DFT results

bare, unpassivated (001) surface of the C54 polymorph of TiSi₂, Si atom (bonded to 4 O, and to Si of the surface) of intact adsorbed Si(OEt)4, 0.64 nm⁻² coverage
functional: PBEsol ΔSCF on r2SCAN+rVV10 geometries
remark: its lab check passed, but had no case like this; the thin slab distorts; the surface is metastable, as it has a lower form
Si 2p3/2 BE (vs. EF, one-point calibration to experiment): 101.53 eV
XPS chemical shift of Si 2p3/2 from the substrate component: 2.38 eV

amorphous HfO2 with 6.7 F per nm², Si atom (bonded to 3 H and Si; one of 2 alike) of intact adsorbed Si2H6, coverage 0.84 per nm²
functional: PBEsol ΔSCF on r2SCAN+rVV10 geometries
remark: its lab check passed, but had no case like this; one small patch, and a learned potential made the glass; the surface is metastable, as it has a lower form
Si 2p3/2 core ionization energy (relative to the vacuum level of the surface with no adsorbate, calibrated using one experimental peak): 106.60 eV

pristine (0001) facet of β-phase Si₃N₄, surface Si atom (bonded to 3 N, and to O of the adsorbate; 0.2 Å below the adsorbate-free surface's top heavy atom; one of 2 alike) beside reacted hexafluoroacetylacetone (enol) (split into C5HF6O2 (on N and Si) and H (on N)), 0.67 nm⁻² coverage
functional: r2SCAN ΔSCF on r2SCAN+rVV10 geometries
remark: its lab check passed, but had no case like this; the surface is metastable, as it has a lower form; other products may be lower
Si 2p3/2 core ionization energy (relative to the vacuum level of the surface with no adsorbate, calibrated using one experimental peak): 107.64 eV
XPS chemical shift of Si 2p3/2 from the substrate component: 0.83 eV
initial-state contribution to the substrate-referenced silicon 2p3/2 binding-energy shift: 0.58 eV
ΔBE_final(Si 2p3/2) vs. substrate peak: 0.25 eV

bare Al(111), Si atom (bonded to Cl and Si, and to Al of the surface) of intact adsorbed Si2Cl6, coverage 0.91 per nm²
functional: r2SCAN ΔSCF on r2SCAN+rVV10 geometries
remark: its lab check passed, but had no case like this; partly dissociated, with a bond stretched by over 18%; at best metastable, as a reacted form is lower
Si 2p3/2 BE (vs. EF, one-point calibration to experiment): 101.06 eV

adsorbate-free Pd(111), Si atom (in SiH; bonded to H, and to 3 Pd of the surface; one of 2 alike) of reacted Si2H6 (split into 2 × SiH (on Pd) and 4 × H (on Pd)), 0.95 nm⁻² coverage
functional: r2SCAN ΔSCF on r2SCAN+rVV10 geometries
remark: its lab check passed, but had no case like this; other products may be lower
Si 2p3/2 BE (vs. EF, one-point calibration to experiment): 99.55 eV

SiO₂(101) (α-cristobalite, single SiOH: 4.9 nm⁻²), Si atom (in C5H14OSbSeSi; bonded to 3 C and Se) of the adsorbed product of the step O-Sb(OEt)2* + Se(SiMe3)2 → O-Sb(OEt)(Se(SiMe3))* + SiMe3(OEt) (earlier: Sb(OEt)3 binds at O-H and loses OEt as EtOH), 0.61 nm⁻² coverage
functional: r2SCAN ΔSCF on r2SCAN+rVV10 geometries
remark: its lab check passed, but had no case like this; the product may have lower forms; less sure, as electrons probably drifted into a level that the hole pulls down
Si 2p3/2 core ionization energy (relative to the vacuum level of the surface with no adsorbate, calibrated using one experimental peak): 106.05 eV
XPS chemical shift of Si 2p3/2 from the substrate component: -2.59 eV
ΔBE_final(Si 2p3/2) vs. substrate peak: -0.79 eV

bare CoSi2(111), ending in a Si-Co-Si trilayer, surface Si atom (bonded to 3 Co and 3 Si, and to O of the adsorbate; 0.1 Å below the adsorbate-free surface's top heavy atom; one of 3 alike) beside intact adsorbed Ti(OMe)4, coverage 0.91 per nm²
functional: RPBE ΔSCF on r2SCAN+rVV10 geometries
remark: its lab check passed, but had no case like this
Si 2p3/2 BE (vs. EF, one-point calibration to experiment): 99.79 eV
XPS chemical shift of Si 2p3/2 from the substrate component: 0.29 eV

clean Si₀.₅Ge₀.₅(100)-p(2×2) with buckled dimers, surface Si atom (bonded to 3 Ge, and to O of the adsorbate; 4.4 Å below the adsorbate-free surface's top heavy atom) beside reacted O3 (split into 3 × O (on Si)), 0.82 nm⁻² coverage
functional: HSE06 ΔSCF on r2SCAN+rVV10 geometries
remark: one random arrangement of the alloy; other products may be lower
Si 2p3/2 core ionization energy (relative to the vacuum level of the surface with no adsorbate, calibrated using one experimental peak): 105.08 eV
XPS chemical shift of Si 2p3/2 from the substrate component: 0.85 eV

hydrogen-passivated Si(100)-2×1 surface with a single H on every dimer atom, surface Si atom (bonded to 3 Si, and to Sb of the adsorbate; level with the adsorbate-free surface's top heavy atom) beside the adsorbed product of the step Si-H* + Sb(NMe2)3 → Si-Sb(NMe2)2* + HNMe2, 0.85 nm⁻² coverage
functional: PBEsol ΔSCF on r2SCAN+rVV10 geometries
remark: its lab check passed, but had no case like this; the product may have lower forms; less sure, as electrons probably drifted into a level that the hole pulls down
Si 2p3/2 core ionization energy (relative to the vacuum level of the surface with no adsorbate, calibrated using one experimental peak): 104.07 eV
XPS chemical shift of Si 2p3/2 from the substrate component: 0.08 eV

bare Re(0001), Si atom (in C3H9Si; bonded to 3 C, and to 3 Re of the surface) of the adsorbed product of the step SiMe3(NMe2) → SiMe3* + NMe2*, coverage 0.95 per nm²
functional: RPBE ΔSCF on r2SCAN+rVV10 geometries
remark: its lab check passed, but had no case like this; the product may have lower forms
Si 2p3/2 BE (vs. EF, one-point calibration to experiment): 99.84 eV

uncovered, distorted (100) face of TaN in its cubic phase, Si atom (bonded to 3 Cl, and to N of the surface) of intact adsorbed Si2Cl6, 0.65 nm⁻² coverage
functional: PBEsol ΔSCF on r2SCAN+rVV10 geometries
remark: its lab check passed, but had no case like this; the thin slab distorts; the surface is metastable, as it has a lower form; partly dissociated, with a bond stretched by over 18%; the slab is probably too thin, so it may be 0.4 eV off
Si 2p3/2 BE (vs. EF, one-point calibration to experiment): 101.01 eV

clean (100) surface of TiN, Si atom (bonded to 2 C and 2 Cl, and to N of the surface) of intact adsorbed SiMe2Cl2, 0.86 nm⁻² coverage
functional: r2SCAN ΔSCF on r2SCAN+rVV10 geometries
remark: its lab check passed, but had no case like this; partly dissociated, with a bond stretched by over 18%; at best metastable, as a reacted form is lower
Si 2p3/2 BE (vs. EF, one-point calibration to experiment): 102.21 eV

(2×2)-O_hcp/Ru(0001) at θ_O = 0.25, Si atom (in C4H11NSi; bonded to H and N, and to O and Ru of the surface) of reacted SiH3(NEt2) (split into C4H11NSi (on O and Ru) and 2 × H (on Ru)), 0.99 nm⁻² coverage
functional: r2SCAN ΔSCF on r2SCAN+rVV10 geometries
remark: its lab check passed, but had no case like this; other products may be lower
Si 2p3/2 BE (vs. EF, one-point calibration to experiment): 100.17 eV

ZnO(10-10) (wurtzite), fluorinated, 11.9 F per square nanometre, Si atom (in Cl2HSi; bonded to H and 2 Cl, and to O of the surface) of reacted SiHCl3 (split into Cl2HSi (on O) and Cl (on Zn)), 0.75 nm⁻² coverage
functional: r2SCAN ΔSCF on r2SCAN+rVV10 geometries
remark: its lab check passed, but had no case like this; the surface is metastable, as it has a lower form; other products may be lower
Si 2p3/2 core ionization energy (relative to the vacuum level of the surface with no adsorbate, calibrated using one experimental peak): 109.50 eV

adsorbate-free Cu(111), Si atom (bonded to 3 O and C) of intact adsorbed (3-aminopropyl)triethoxysilane, 0.67 nm⁻² coverage
functional: PBEsol ΔSCF on r2SCAN+rVV10 geometries
remark: its lab check passed, but had no case like this; the hole is probably overscreened in this small cell
Si 2p3/2 BE (vs. EF, one-point calibration to experiment): 101.70 eV

hydroxylated (0001) surface of α-Al₂O₃ with a bridging OH density of 15.3 nm⁻², Si atom (in a molecule with no bond to the surface; bonded to 3 O and C) of intact adsorbed SiPh(OMe)3, 0.73 nm⁻² coverage
functional: r2SCAN ΔSCF on r2SCAN+rVV10 geometries
remark: its lab check passed, but had no case like this
Si 2p3/2 core ionization energy (relative to the vacuum level of the surface with no adsorbate, calibrated using one experimental peak): 106.96 eV

H-terminated 4H-SiC(000-1) (one H per surface C), surface Si atom (bonded to 3 C, and to O of the adsorbate; 0.5 Å below the adsorbate-free surface's top heavy atom) beside adsorbed atomic O, 1.02 nm⁻² coverage
functional: r2SCAN ΔSCF on r2SCAN+rVV10 geometries
remark: at best metastable, as a reacted form is lower; a bond of the surface opens
Si 2p3/2 core ionization energy (relative to the vacuum level of the surface with no adsorbate, calibrated using one experimental peak): 103.89 eV
XPS chemical shift of Si 2p3/2 from the substrate component: 0.45 eV
initial-state contribution to the substrate-referenced silicon 2p3/2 binding-energy shift: 0.07 eV
ΔBE_final(Si 2p3/2) vs. substrate peak: 0.38 eV

clean (10-10) surface of GaN, Si atom (in SiH3; bonded to 3 H, and to N of the surface) of reacted SiH4 (split into SiH3 (on N) and H (on Ga)), 1.01 nm⁻² coverage
functional: HSE06 ΔSCF on r2SCAN+rVV10 geometries
remark: its lab check passed, but had no case like this; other products may be lower
Si 2p3/2 core ionization energy (relative to the vacuum level of the surface with no adsorbate, calibrated using one experimental peak): 106.20 eV

OH-terminated anatase TiO₂(001) (4.7 terminal OH nm⁻²), Si atom (bonded to H and 3 Cl, and to O of the surface) of intact adsorbed SiHCl3, 0.78 nm⁻² coverage
functional: HSE06 ΔSCF on r2SCAN+rVV10 geometries
remark: its lab check passed, but had no case like this; the real surface's full reconstruction is left out
Si 2p3/2 core ionization energy (relative to the vacuum level of the surface with no adsorbate, calibrated using one experimental peak): 108.25 eV

hydroxylated (-111) surface of monoclinic ZrO₂ with 4.5 bridging OH groups per nm², Si atom (bonded to H and 3 C) of intact adsorbed SiHMe3, 0.75 nm⁻² coverage
functional: HSE06 ΔSCF on r2SCAN+rVV10 geometries
remark: its lab check passed, but had no case like this
Si 2p3/2 core ionization energy (relative to the vacuum level of the surface with no adsorbate, calibrated using one experimental peak): 105.49 eV

bare Ta(110), Si atom (in SiH; bonded to H, and to 4 Ta of the surface) of reacted SiH4 (split into SiH (on Ta) and 3 × H (on Ta)), coverage 0.81 per nm²
functional: r2SCAN ΔSCF on r2SCAN+rVV10 geometries
remark: its lab check passed, but had no case like this; other products may be lower
Si 2p3/2 BE (vs. EF, one-point calibration to experiment): 98.22 eV

clean (111) surface of Cu₂O, Si atom (bonded to 3 C and Cl) of intact adsorbed SiMe3Cl, 0.81 nm⁻² coverage
functional: PBEsol ΔSCF on r2SCAN+rVV10 geometries
remark: its lab check passed, but had no case like this; another termination may be more stable; the surface is metastable, as it has a lower form; includes a rearrangement of the slab; at best metastable, as a reacted form is lower; less sure, as electrons probably drifted into a level that the hole pulls down
Si 2p3/2 core ionization energy (relative to the vacuum level of the surface with no adsorbate, calibrated using one experimental peak): 106.81 eV

clean NiSi(010) surface (indexed in Pnma with b as the shortest axis), surface Si atom (bonded to 4 Ni and Si, and to Zn of the adsorbate; 0.1 Å below the adsorbate-free surface's top heavy atom) beside intact adsorbed ZnEt2, 0.44 nm⁻² coverage
functional: RPBE ΔSCF on r2SCAN+rVV10 geometries
remark: its lab check passed, but had no case like this; the thin slab distorts; the surface is metastable, as it has a lower form; at best metastable, as a reacted form is lower
Si 2p3/2 BE (vs. EF, one-point calibration to experiment): 99.37 eV
XPS chemical shift of Si 2p3/2 from the substrate component: -0.30 eV

adsorbate-free Rh(111), Si atom (bonded to 3 Rh of the surface) of intact adsorbed SiH2, 1.01 nm⁻² coverage
functional: RPBE ΔSCF on r2SCAN+rVV10 geometries
remark: its lab check passed, but had no case like this; partly dissociated, with a bond stretched by over 18%; at best metastable, as a reacted form is lower
Si 2p3/2 BE (vs. EF, one-point calibration to experiment): 99.08 eV